First-principles data

Task: estimate the r2SCAN result for Mg$_{3}$Rh$_{2}$AgIn$_{3}$ (P$\bar{6}$2m, hexagonal).
Answer: In 5p PDOS per atom integrated over occupied states 2.6 and indium 5p band centre (filled states only, Fermi level at zero) -3.16 eV

Q: What does r²SCAN+U give for SrFeF$_{5}$ (Immm, orthorhombic)?
A: The Fe 3d PDOS per atom integrated over occupied states is 5.5, the occupied Fe 3d band center relative to the valence band maximum is -5.15 eV, the F 2p PDOS per atom integrated over occupied states is 5.7 and the occupied F 2p band center relative to the valence band maximum is -2.16 eV.

Q: What does r2SCAN give for Sr$_{2}$In$_{2}$O$_{5}$ (C2/m, monoclinic)?
A: The In 5s PDOS per atom integrated over occupied states is 0.6, the occupied In 5s band center relative to the valence band maximum is -4.67 eV, the In 5p PDOS per atom integrated over occupied states is 0.8, the occupied In 5p band center relative to the valence band maximum is -2.70 eV, the O 2p PDOS per atom integrated over occupied states is 5.1 and the occupied O 2p band center relative to the valence band maximum is -1.64 eV.

Q: What does r2SCAN give for ZnB2S4O16 (P21/c)?
A: The Zn 3d PDOS per atom integrated over occupied states is 10, the occupied Zn 3d band center relative to the valence band maximum is -3.73 eV, the B 2p PDOS per atom integrated over occupied states is 1.1, the occupied B 2p band center relative to the valence band maximum is -7.77 eV, the S 3p PDOS per atom integrated over occupied states is 1.3 and the occupied S 3p band center relative to the valence band maximum is -6.60 eV.

Q: What does r²SCAN+rVV10 give for CdC2O4·3H2O (P-1)?
A: The O 2p PDOS per atom integrated over occupied states is 4.9 and the occupied O 2p band center relative to the valence band maximum is -3.41 eV.

Q: What does r²SCAN+U give for Mn$_{3}$O$_{5}$F (P$\bar{1}$, triclinic)?
A: The Mn 3d PDOS per atom integrated over occupied states is 4.8, the manganese 3d band centre (filled states only, Fermi level at zero) is -4.82 eV, the O 2p PDOS per atom integrated over occupied states is 5.0, the oxygen 2p band centre (filled states only, Fermi level at zero) is -3.98 eV, the F 2p PDOS per atom integrated over occupied states is 5.6 and the fluorine 2p band centre (filled states only, Fermi level at zero) is -6.06 eV.

Q: What does r²SCAN+rVV10 give for C$_{26}$H$_{36}$N$_{2}$O$_{12}$Zn$_{3}$ (P$\bar{1}$, triclinic)?
A: The C 2p PDOS per atom integrated over occupied states is 2.7, the occupied C 2p band center relative to the valence band maximum is -4.48 eV, the O 2p PDOS per atom integrated over occupied states is 4.8 and the occupied O 2p band center relative to the valence band maximum is -3.03 eV.

Q: What does r²SCAN+U give for monoclinic CaWBO₅ (C2/c)?
A: The W 5d PDOS per atom integrated over occupied states is 3.3, the occupied W 5d band center relative to the valence band maximum is -5.35 eV, the B 2p PDOS per atom integrated over occupied states is 1.0, the occupied B 2p band center relative to the valence band maximum is -6.85 eV, the O 2p PDOS per atom integrated over occupied states is 5.0 and the occupied O 2p band center relative to the valence band maximum is -4.57 eV.

Q: What does r²SCAN+U give for trigonal DyFe₃(BO₃)₄ (P3₁21)?
A: The Dy 5d PDOS per atom integrated over occupied states is 1.1, the occupied Dy 5d band center relative to the valence band maximum is -3.41 eV, the Fe 3d PDOS per atom integrated over occupied states is 5.6, the occupied Fe 3d band center relative to the valence band maximum is -5.83 eV, the B 2p PDOS per atom integrated over occupied states is 1.0 and the occupied B 2p band center relative to the valence band maximum is -4.80 eV.

Q: What does r²SCAN+U give for Ce3PuO7 (Cmcm)?
A: The Ce 5d PDOS per atom integrated over occupied states is 1.2, the cerium 5d band centre (filled states only, Fermi level at zero) is -4.46 eV, the Ce 4f PDOS per atom integrated over occupied states is 1.0, the cerium 4f band centre (filled states only, Fermi level at zero) is -1.07 eV, the Pu 6d PDOS per atom integrated over occupied states is 1.4 and the plutonium 6d band centre (filled states only, Fermi level at zero) is -4.81 eV.

Task: estimate the r2SCAN result for LiHSeO3 (P212121).
Answer: H 1s PDOS per atom integrated over occupied states 0.4, occupied H 1s band center relative to the valence band maximum -6.55 eV, Se 4p PDOS per atom integrated over occupied states 2.1, occupied Se 4p band center relative to the valence band maximum -4.49 eV, O 2p PDOS per atom integrated over occupied states 5.0 and occupied O 2p band center relative to the valence band maximum -2.52 eV

Task: estimate the r2SCAN result for Ti$_{4}$V$_{2}$Ga$_{3}$ (C2/m, monoclinic).
Answer: Ti 3d PDOS per atom integrated over occupied states 2.9, titanium 3d band centre (filled states only, Fermi level at zero) -1.43 eV, V 3d PDOS per atom integrated over occupied states 3.9, vanadium 3d band centre (filled states only, Fermi level at zero) -1.48 eV, Ga 4s PDOS per atom integrated over occupied states 1.2 and gallium 4s band centre (filled states only, Fermi level at zero) -6.89 eV

Q: What does r2SCAN give for SrCu$_{2}$Zn$_{3}$ (Cmcm, orthorhombic)?
A: The Cu 3d PDOS per atom integrated over occupied states is 9.8, the copper 3d band centre (filled states only, Fermi level at zero) is -3.16 eV, the Zn 3d PDOS per atom integrated over occupied states is 10 and the zinc 3d band centre (filled states only, Fermi level at zero) is -7.44 eV.

Task: estimate the r2SCAN result for CaSc$_{4}$ (I4/mmm, tetragonal).
Answer: Sc 3d PDOS per atom integrated over occupied states 1.9 and scandium 3d band centre (filled states only, Fermi level at zero) -0.87 eV

Task: estimate the r2SCAN result for Cu6GaGe (P-6m2).
Answer: Ge 4s PDOS per atom integrated over occupied states 1.6, germanium 4s band centre (filled states only, Fermi level at zero) -9.15 eV, Ge 4p PDOS per atom integrated over occupied states 3.4 and germanium 4p band centre (filled states only, Fermi level at zero) -4.32 eV

Task: estimate the r2SCAN result for Sr$_{2}$PdScO$_{6}$ (P2$_{1}$/c, monoclinic).
Answer: Pd 4d PDOS per atom integrated over occupied states 7.6, palladium 4d band centre (filled states only, Fermi level at zero) -4.44 eV, Sc 3d PDOS per atom integrated over occupied states 1.3, scandium 3d band centre (filled states only, Fermi level at zero) -2.64 eV, O 2p PDOS per atom integrated over occupied states 5.0 and oxygen 2p band centre (filled states only, Fermi level at zero) -2.03 eV